DFT results

Within ωB97M-V/SMD//B3LYP-D4 with no outer waters, [Zr(C8H4O4)(OH)2(H2O)3] in aqueous solution (capped octahedral, singlet, ligand bound by 2 carboxyl O; ligand, in any protonation state: phthalate) is found to have a lowest Wiberg bond order from Zr to the ligand's carboxyl O of 0.42, a highest Wiberg bond order from Zr to the ligand's carboxyl O of 0.49, a lowest Wiberg bond order from Zr to hydroxide of 0.85, a highest Wiberg bond order from Zr to hydroxide of 0.86, a lowest Wiberg bond order from Zr to water of 0.31 and a highest Wiberg bond order from Zr to water of 0.32.